optB88-vdW//rev-vdW-DF2 predicts that cyclo[CH(SiCl)CHCHCHCH] adsorbed on Si-terminated CoSi2(111) (remark: the same calculation in rev-vdW-DF2 missed its lab check) has a formation energy (against HCl(g), SiH4(g), CH4(g) and H2(g)) of 3.95 eV.

HSE06-D3(BJ)//r2SCAN+rVV10 gives the reaction SiH3(g) + Cl* → SiH3Cl(g) (abstraction by a radical) at a surface Ge atom next to Si on Cl-covered Si(001)-2×1 (2.36 nm² cell) (remark: r2SCAN+rVV10 missed its lab check on barriers; no saddle was found) an overall barrier (largest rise from any state to a later one, desorption included) of 0.34 eV.

LAK on r2SCAN geometries predicts that an In atom (bonded to 5 O; 3.91 Å from the defect) at an O vacancy holding two H (charge +2; as one H on metal and a hydroxyl; the missing O was bonded to 4 In; nearest metals In at 2.0 Å, In at 2.1 Å, In at 2.7 Å, In at 2.8 Å and In at 3.8 Å) in a-In2O3 (remark: such values missed their lab check, which had only other elements; a learned potential made the glass) has a quadrupole coupling C_Q of ¹¹⁵In of 264 MHz.

r2SCAN+rVV10 predicts that the reaction TiCl4 → TiCl3* + Cl* at a full inhibitor layer of aniline (bound by aniline → C6H6N* + ½ H2; 1.9 per nm²), less one molecule per cell, on bare ruthenium(0001) (cell footprint 1.57 nm²) (remark: not checked against measurements; from a constrained structure, not a true saddle; other bonds change too) has a transition-state energy (relative to the separated reactants) of -3.49 eV and a shift of the transition-state energy by the inhibitor (inhibited less uninhibited surface, each at its best site) of -0.16 eV.

PBEsol ΔSCF on r2SCAN+rVV10 geometries predicts that a surface Zn atom (bonded to 3 O, and to Cl of the adsorbate; 1.6 Å below the adsorbate-free surface's top heavy atom) beside intact adsorbed TiCl4 on bare non-crystalline InGaZnO4 (adsorbate coverage of 0.86 per nm²) (remark: its lab check passed, but had no case like this; one small patch, and a learned potential made the glass; its calibration, in a metal, may not carry over) has a core-level Zn 2p3/2 binding energy (from the vacuum level of the adsorbate-free surface, calibrated to one measured line) of 1027.48 eV.

r2SCAN + Boltzmann transport with a constant mean free path predicts that BiPd2O4 (P-1) (r2SCAN structure, axes a < b < c) (remark: not checked against measurements; it has a gap, or nearly one, in some functional, so may be no metal) has a transverse orbital magnetoresistance Δρ/ρ (averaged over three axes, with field times mean free path at 100 T nm) of 1.6 %, a transverse orbital magnetoresistance Δρ/ρ (averaged over three axes, with field times mean free path at 1000 T nm) of 51 %, a longitudinal orbital magnetoresistance Δρ/ρ (averaged over three axes, with field times mean free path at 100 T nm) of 0.90 % and a longitudinal orbital magnetoresistance Δρ/ρ (averaged over three axes, with field times mean free path at 1000 T nm) of 22 %.

rev-vdW-DF2//r2SCAN+rVV10 predicts that the reaction NH2* + pyrrole → NC4H4* + NH3 on a-Si3N4 slab terminated by NH2 (4.3 nm⁻²) and NH (4.3 nm⁻²) (cell footprint 1.16 nm²) (remark: r2SCAN+rVV10 missed its lab check on barriers; its edge-sharing tetrahedra may be unusually reactive; one patch of a glass that a learned potential made; the slab has a lower form) has an activation barrier (from the adsorbed state) of 1.57 eV and a transition-state energy (relative to the separated reactants) of 0.85 eV.

r2SCAN+rVV10//rev-vdW-DF2 gives the reaction CH2CH* → CH2* + CH* on Ir(211) (remark: not checked against measurements) a reaction energy (each species adsorbed separately) of -0.26 eV.

r2SCAN ΔSCF on r2SCAN+rVV10 geometries gives a Hf atom (in C8H21HfN2; bonded to H and 2 N, and to 2 O of the surface) of the adsorbed product of the step O-Hf(NEt2)3* → O-HfH(NEt2)2* + EtN=CHMe (earlier: Hf(NEt2)4 binds at O-H and loses NEt2 as HNEt2) on hydroxylated α-cristobalite SiO2(101) (single silanols, 4.9 OH/nm²) (adsorbate coverage of 0.61 per nm²) (remark: not checked against measurements; the product may have lower forms; less sure for a transition metal in a compound) a core-level Hf 4f7/2 binding-energy shift (relative to Hf bonded to 4 N in gaseous Hf(NEt2)4) of 0.82 eV, an initial-state part of the Hf 4f7/2 shift (relative to Hf bonded to 4 N in gaseous Hf(NEt2)4) of 1.16 eV and a final-state (screening) part of the Hf 4f7/2 shift (relative to Hf bonded to 4 N in gaseous Hf(NEt2)4) of -0.34 eV.

harmonic transition-state theory on r2SCAN+rVV10//rev-vdW-DF2 gives the step in which adsorbed NH3 and adsorbed I react to give adsorbed NH2 and adsorbed HI on Al/Ir-terminated IrAl(110) (remark: the same calculation in rev-vdW-DF2 missed its lab check on barriers) a log10 of the forward rate constant in s⁻¹ (200 °C, per site at unit coverages) of -6.0, a log10 of the forward rate constant in s⁻¹ (300 °C, per site at unit coverages) of -2.9, a log10 of the forward rate constant in s⁻¹ (400 °C, per site at unit coverages) of -0.7 and a log10 of the backward rate constant in s⁻¹ (300 °C, per site at unit coverages) of 11.6.

RPBE gives a Mo atom occupying a Ni lattice site (Mo(Ni)) in B2 NiAl (remark: not checked against measurements) a relaxation volume of 8.0 Å³, a slope of the formation energy with tensile biaxial strain in the (001) plane of -52 meV/% and a slope of the formation energy with tensile strain under uniaxial stress along [100] of -16 meV/%.

RPBE//r2SCAN+rVV10 gives the reaction SiMe2(C2H4CF3)(NMe2) → SiMe2(C2H4CF3)* + NMe2* (SiMe2(C2H4CF3)(NMe2) = (dimethylamino)dimethyl(3,3,3-trifluoropropyl)silane) on bare copper(111) (cell footprint 0.88 nm²) (remark: not checked against measurements) a reaction energy (from the separated reactants to the adsorbed products) of 1.96 eV.

r2SCAN ΔSCF on r2SCAN+rVV10 geometries predicts that a surface Co atom (bonded to 9 Co, and to Cl of the adsorbate; 0.1 Å above the adsorbate-free surface's top heavy atom; one of 5 alike) beside the adsorbed product of the step MoO2Cl* → MoO2* + Cl* (earlier: MoO2Cl2 dissociates at its bond to Cl) on clean (0001) surface of cobalt (adsorbate coverage of 1.19 per nm²) (remark: its lab check passed, but had no case like this; the product may have lower forms; about the mean of a spin-split line) has a core-level Co 2p3/2 binding-energy shift (relative to the substrate's own line) of -0.10 eV, an initial-state part of the Co 2p3/2 shift (relative to the substrate's own line) of -0.12 eV and a final-state (screening) part of the Co 2p3/2 shift (relative to the substrate's own line) of 0.02 eV.

rev-vdW-DF2//r2SCAN+rVV10 predicts that the reaction N-H* + Hf(NMe2)4 → N-Hf(NMe2)3* + HNMe2 (first ligand exchange) on aminated monoclinic HfO2(001), with 3.8 bridging NH2 and 3.8 bridging OH per nm² (1.06 nm² cell) (remark: r2SCAN+rVV10 missed its lab check on barriers) has an activation barrier (from the adsorbed state) of 0.55 eV, a transition-state energy (relative to the separated reactants) of -0.41 eV, a reverse barrier (from the adsorbed products) of 0.67 eV and an overall barrier (largest rise from any state to a later one, desorption included) of 0.55 eV.

B2GP-PLYP-D3(BJ)//ωB97X-D3(BJ) predicts that the gas-phase DEA reaction CHCl2Br + e⁻ → CHClBr⁻ + Cl (remark: not checked against measurements) has a thermochemical threshold energy at 0 K of 1.63 eV.

LC-ωPBE-D3(BJ)/SMD//B3LYP-D4 gives Si nitride Si-N scission by H3PO4 (Si(OH)3-NH2 cluster, aqueous phase) (extra explicit waters: 3, etchant: 1 M, mechanism: associative) (remark: this method missed its lab check) a Gibbs energy of the reactant complex relative to the separated reactants (25 °C) of -4.4 kJ/mol, a Gibbs energy of the first transition state relative to the separated reactants (Si-O forms, 25 °C) of 3.3 kJ/mol, a Gibbs energy of the intermediate relative to the separated reactants (adduct, 25 °C) of -35.1 kJ/mol, a Gibbs energy of the second transition state relative to the separated reactants (Si-N breaks, 25 °C) of -3.0 kJ/mol and a Gibbs energy of the product complex relative to the separated reactants (25 °C) of -68.7 kJ/mol.

rev-vdW-DF2 predicts that adsorbed CHCHCHCHCCH on Al-terminated θ-CuAl2(001) has a net Bader charge on the adsorbate of -3.68 e, a work function change on adsorption (one adsorbate per 1.46 nm²) of -0.04 eV and a highest harmonic wavenumber of the adsorbate of 3025 cm-1.

ωB97X-D3(BJ) predicts that gaseous TaF4(SMe)⁻ (doublet, anion of: tetrafluoro(methanethiolato)tantalum) has a zero-point energy of 1.265 eV.

PBE0-D3(BJ) gives gaseous [Zr(nPr)4]2 a shortest Zr-C distance (centre to ligand) of 2.238 Å, a longest Zr-C distance (centre to ligand) of 2.457 Å, an intrinsic atomic orbital charge on the central Zr of 1.32 e, a Bader charge on the central Zr of 2.17 e and a distance between the two central atoms of 3.151 Å.

r2SCAN+rVV10 gives the reaction O-H* + Zr(NMe2)4 → O-Zr(NMe2)3* + HNMe2 (Zr(NMe2)4 = tetrakis(dimethylamido)zirconium) on hydroxylated monoclinic ZrO2(-111) with 4.5 bridging OH nm⁻² (cell footprint 1.33 nm²) a H-N distance at the transition state (a bond that the reaction forms) of 1.45 Å, a Zr-O distance at the transition state (a bond that the reaction forms) of 2.28 Å, a O-H distance at the transition state (a bond that the reaction breaks) of 1.10 Å, a Zr-N distance at the transition state (a bond that the reaction breaks) of 2.29 Å, a lower bound on the transition state's imaginary frequency of 458 cm-1 and a zero-point correction to the transition-state energy (relative to the separated reactants) of 0.13 eV.

rev-vdW-DF2 predicts that Fe_3 on single-layer MoS2 (unreacted adsorbed state) (remark: the same calculation in r2SCAN+rVV10 missed its lab check; rests on an intact structure that is metastable against reacting with the surface) has an energy of the heaped or upright form less the flat-lying form of -0.07 eV.

r2SCAN meta-GGA predicts that Au self-diffusion along the Σ11 (113)[1-10] symmetric tilt grain boundary in fcc Au (remark: this method missed its lab check) has a formation energy of the Au vacancy of 0.44 eV and a formation energy of the Au self-interstitial of 1.75 eV.

RPBE//r2SCAN+rVV10 gives the reaction Cl* + H* → HCl(g) (recombinative desorption; both atoms leave one Si atom) with both atoms from the first of two neighbouring top atoms that aren't dimerised (SiH-Cl and SiH-H) on Si(001)-2×1:H (otherwise fully H-covered) at +3.0% in-plane strain (cell cross-section 2.51 nm² parallel to the surface) (remark: r2SCAN+rVV10 missed its lab check on barriers) an activation barrier of 2.39 eV and a reverse barrier (from the adsorbed products) of 0.45 eV.

r2SCAN-D4//ωB97X-D3(BJ) predicts that gaseous Zn(SiH3)2 (name: bis(silyl)zinc) (remark: not checked against measurements) has a vertical ionization energy of 8.66 eV, an adiabatic ionization energy of 8.18 eV, an adiabatic electron affinity of 0.58 eV and an anion vertical detachment energy of 1.24 eV.